r2SCAN with semicore states predicts that a Ga atom (bonded to 5 O at 1.88 to 2.06 Å) in non-crystalline In-Ga oxide of metal composition In:Ga = 1:2 (pristine, quenched model 5) (remark: such values missed their lab check; a learned potential made the glass) has a quadrupole coupling C_Q of ⁷¹Ga of 9.1 MHz.